First-principles data

* C11b MoSi2, Fe_Mo: RPBE (remark: not checked against measurements) relaxation volume -3.6 Å³, local moment on the solute 1.5 μB, change in the total moment from the defect 1.8 μB, slope of the formation energy with tensile biaxial strain in the (001) plane 55 meV/%, slope of the formation energy with tensile strain under uniaxial stress along [100] 21 meV/%
* amorphous In-Ga-Zn oxide (In:Ga:Zn = 2:1:1), In atom (with a share of the trapped electrons; neighbours O at 2.19, 2.20, 2.23 and 2.25 Å; nearest metal In at 2.89 Å; 4.91 Å from the defect) at interstitial H (charge -1; as a hydroxyl; nearest metals Ga at 2.4 Å, Ga at 2.7 Å, In at 2.7 Å, Ga at 2.8 Å and Ga at 3.1 Å): r2SCAN (remark: not checked against measurements; a learned potential made the glass; the structure isn't a minimum in HSE06; it may ionize in a larger cell; metals trap two of the electrons, and in HSE06 such forms are almost never as stable as charge +1; without the cell's charged background, about 0.2 eV higher per unit of positive charge; with the core hole its sign may differ) initial-state In 1s binding-energy shift (relative to its element's mean in the defect-free film) 0.12 eV, initial-state In 1s binding-energy shift (relative to the same atom without the defect) -0.43 eV
* a-Ga-Zn-O (cation ratio Ga:Zn = 2:1), O atom (bonded to 2 Ga and 1 Zn; 3.53 Å from the defect) at interstitial H (charge -1; as H on metal; nearest metals Ga at 1.6 Å, Ga at 2.1 Å, Ga at 2.9 Å, Zn at 3.1 Å and Zn at 3.2 Å): LAK on r²SCAN geometries (remark: such values missed their lab check; a learned potential made the glass; usually not the lowest form at this charge; includes a lasting rearrangement of the glass) quadrupole coupling C_Q of ¹⁷O 3.55 MHz
* a free-standing (111) film of 5 cation layers cut from non-polar orthorhombic (Pbcn) ZrO2, indexed on a 5.0 × 5.6 × 5.2 Å cell, with 2 H2O taken up on each face per 48 Å² cell: r²SCAN+rVV10 (remark: not checked against measurements) energy of the crystal that it was cut from relative to the bulk monoclinic (P21/c) phase 142.5 meV per cation
* Mo(C6H6)2 adsorbed on TiN(111) whose next N layer is made up entirely of O, with one H per three O, attached to O, undissociated, 1.08 molecules/nm²: r²SCAN+rVV10 (remark: not checked against measurements; an idealized termination) adsorption energy (negative if bound) -1.01 eV
* carbon-doped oxide (SiCOH) with one CH3 for every three Si (amorphous Si30C10O55H30 model), reaction Si-O + HF → Si-F + H-O of one molecule with one Si-O bond, TS, one site selected for a low TS, site geometry: d(Si–O) = 1.64 Å, ∠Si–O–Si = 124°, neighbors: 3 O + 1 C (attacked Si), 2 Si (leaving O): r²SCAN+rVV10 (remark: the glass is a bond-switching model) Bader charge of the attacked Si 3.15 e, Bader charge of the leaving O -1.56 e, Bader charge of the molecule's F -0.81 e, Bader charge of the transferred H 0.69 e
* monoclinic (P21/c) ZrO2 with Y on 12.5% of the cation sites and compensating vacancies on 3.12% of the O sites, with the dopants filling adjacent cation planes in turn, normal to the polar phase's a axis, stress-free, Zr28Y4O62 cell: r²SCAN+rVV10 effective coordination number of Y 6.3, mean bond length of Y 2.254 Å, effective coordination number of Zr 6.5, mean bond length of Zr 2.137 Å, effective coordination number of O 3.4, mean bond length of O 2.148 Å
* 4H-SiC(0001), with one OH on each top Si atom, ordered monolayer of the aminosilane C22H49NSi (O-H* + R-SiMe2(NMe2) → O-SiMe2R* + HNMe2, R = octadecyl), 3.05 molecules/nm², 1 per cell: r²SCAN+rVV10 on rev-vdW-DF2 geometries (remark: this kind of calculation missed its lab check; on the hexagonally stacked one of this polytype's two terraces; such changes were mostly too negative) change in work function on coating (the step in the vacuum level, with no band bending) -0.42 eV
* bare NiAl(110), surface Al atom (bonded to 6 Ni and 3 Al, and to O of the adsorbate; 0.1 Å above the adsorbate-free surface's top heavy atom) beside reacted W(CO)6 (split into C5O5W (on Al and Ni) and CO (on Ni)), coverage 1.08 per nm²: r²SCAN on r²SCAN+rVV10 geometries (remark: other products may be lower) Bader charge of Al (ground state) 1.82 e, Bader charge of Al (with the core hole, counting its charge) 0.43 e
* NH2/NH-terminated a-Si3N4 (4.3 NH2 nm⁻², 4.3 NH nm⁻²), N atom (bonded to 2 C and Ti, and to Si of the surface) of intact adsorbed Ti(NMe2)4, surface coverage 0.86 nm⁻²: PBEsol ΔSCF on r²SCAN+rVV10 geometries (remark: its lab check passed, but had no case like this; one small patch, and a learned potential made the glass; the surface is metastable, as it has a lower form; partly dissociated, with a bond stretched by over 18%; a bond of the surface opens) core-level N 1s binding energy (from the vacuum level of the adsorbate-free surface, calibrated to one measured line) 403.49 eV, core-level N 1s binding-energy shift (relative to the substrate's own line) 2.33 eV
* SiF3–OSi(OH)F2 + H3O⁺(aq) (Si–O acid hydrolysis, SiO2 cluster model), 3 additional explicit H₂O, etchant at 1 mol L⁻¹, alternative pathway (associative) rather than the lowest found: LC-ωPBE-D3(BJ)/SMD//B3LYP-D4 (remark: this method missed its lab check; probably too high, as the hydronium must stay beside the bond) Gibbs energy barrier at 25 °C (largest rise from the reactants or any minimum reached first) 73.1 kJ/mol
* amorphous Al2O3 with 7.2 OH per 100 Å² of surface, reaction OH* + FC6H4NH2 → C6H5FN* + H2O, 10 Pa gas pressure, 1.11 nm² cell: transition-state theory on rev-vdW-DF2//r²SCAN+rVV10 (remark: this method missed its lab check on sticking probabilities; one patch of a glass that a learned potential made; the slab has a lower form) log10 of the net rate per site in s⁻¹, ignoring competing reactions (150 °C) -4.4, log10 of the net rate per site in s⁻¹, ignoring competing reactions (250 °C) -3.7, log10 of the net rate per site in s⁻¹, ignoring competing reactions (350 °C) -3.4, log10 of the net rate per site in s⁻¹, ignoring competing reactions (450 °C) -3.2
* ligand redistribution NbI5(g) + Zn(C2H5)2(g) → Nb(C2H5)I4(g) + Zn(C2H5)I(g): collision theory for hard spheres 5 Å across (remark: not checked against measurements; no saddle was found, and the real rate may be far lower; one step's saddle wasn't found in DFT) log10 of an upper bound on the rate constant in cm³ molecule⁻¹ s⁻¹ (100 °C, high-pressure limit) -9.7, log10 of an upper bound on the rate constant in cm³ molecule⁻¹ s⁻¹ (200 °C, high-pressure limit) -9.6, log10 of an upper bound on the rate constant in cm³ molecule⁻¹ s⁻¹ (300 °C, high-pressure limit) -9.6, log10 of an upper bound on the rate constant in cm³ molecule⁻¹ s⁻¹ (400 °C, high-pressure limit) -9.5
* bare GaN(10-10), Mo atom (in Cl2MoO2; bonded to 2 O and 2 Cl, and to N of the surface) of reacted MoO2Cl2 (split into ClMoO2 (on Ga and N) and Cl (on Ga)), coverage 1.01 per nm²: PBEsol ΔSCF on r²SCAN+rVV10 geometries (remark: its lab check passed, but had no case like this; its calibration, in a metal, may not carry over; other products may be lower; less sure, as electrons probably drifted into a level that the hole pulls down; functionals disagree widely; less sure for a transition metal in a compound) core-level Mo 3d5/2 binding energy (from the vacuum level of the adsorbate-free surface, calibrated to one measured line) 236.34 eV
* the gas-phase dissociative electron attachment e⁻ + GaF3(NCMe) → GaF2(NCMe) + F⁻, NCMe: acetonitrile: PBE0-D3(BJ)//ωB97X-D3(BJ) (remark: not checked against measurements) thermochemical threshold energy at 0 K 2.24 eV
* fluorosilicate glass (SiOF) with 7% F (modelled as Si36F8O68), one HF molecule: r²SCAN+rVV10 (remark: not checked against measurements; the glass is a bond-switching model) solution energy at the lowest site (from the free gas, negative if bound, median over 5 cells) -0.49 eV, solution energy at the lowest site with zero-point energy (from the free gas, negative if bound, median over 5 cells) -0.41 eV
* zinc-blende GeSi (F-43m), Zn_Ge, ordered approximant, net defect charge -2 e, 1×10²⁶ defects/m³, e-ph scattering omitted: PBEsol (partly with r²SCAN force constants) + T-matrix and Boltzmann transport (remark: the same calculation in r2SCAN missed its lab check on dopants that give free carriers; the real, disordered material conducts heat much less well) lattice thermal conductivity at 300 K (with only the defect's mass change) 107 W/(m K), lattice thermal conductivity at 300 K (with only the defect's force-constant change) 72.2 W/(m K)
* amorphous InGaZnO4 of low density (4.75 g/cm³), O atom (neighbours Ga at 1.84 Å (which has 4 O), Zn at 1.98 Å (4 O), In at 2.11 Å (5 O); 3.14 Å from the defect) at an O vacancy (charge +2; the missing O was bonded to 2 In and 1 Ga; nearest metals In at 2.2 Å, Ga at 2.3 Å, Zn at 2.8 Å and In at 3.3 Å), 1 eV broadening, energy scale calibrated to ZnO's measured peak: r²SCAN with half a core hole (remark: not checked against measurements; a learned potential made the glass; includes a lasting rearrangement of the glass) peak cross-section of the O K-edge absorption (1st of 2 peaks) 1.07 Mb, peak cross-section of the O K-edge absorption (2nd of 2 peaks) 0.96 Mb
* the aqueous cleavage of the Ge-Si bond of Ge(GeH3)2(OH)-SiH3 (a cluster model of SiGe) by HF2⁻, 3 further explicit waters, etchant at 1 mol/L, direct path with no adduct: B3LYP-D4/C-PCM (remark: this method missed its lab check; ωB97M-V's barriers for Ge and SiGe are far above those from measured etch rates) Gibbs energy rise at 25 °C (between the two points that set ωB97M-V's barrier) 160.2 kJ/mol
* gas-phase dissociative ionization e⁻ + SnH3(SMe) → SnH3⁺ + SMe + 2 e⁻: CCSD(T)//ωB97X-D3(BJ) (remark: not checked against measurements) thermochemical threshold energy at 0 K 10.54 eV
* two-atom system of uncharged F and Ar in free space, unrestricted formalism, lowest electronic state obtained: scalar-relativistic LDA (remark: unlike r2SCAN's) net number of unpaired spins (0.1 Å apart) 3
* bare C54-TiSi2(001), butanal adsorbed, 1.57 nm² cell: RPBE//r²SCAN+rVV10 (remark: not checked against measurements; the adsorbed molecule has a nearly broken bond; the slab has a lower form) molecular adsorption energy (negative if bound) -1.17 eV
* TiO2 in the rutile structure with Te occupying 2 of the Ti sites in 8 formula units, one special quasirandom structure, stress-free, monoclinic Cm: HSE06 on r²SCAN+rVV10 geometries (remark: not checked against measurements) computed band gap 2.52 eV
* Si–O scission (cluster: Si(CH3)2(OH)-OH, model for: low-k OSG, etchant: H3PO4, solvent: water), 3 extra explicit H2O, [etchant] = 1 M, direct route, no adduct: ωB97M-V/SMD//B3LYP-D4 (remark: this method missed its lab check) Gibbs energy of the reactant complex relative to the separated reactants (25 °C) 14.6 kJ/mol, Gibbs energy of the transition state relative to the separated reactants (Si-O forms, Si-O breaks and 2 H transfers, 25 °C) 90.1 kJ/mol, Gibbs energy of the product complex relative to the separated reactants (25 °C) 4.7 kJ/mol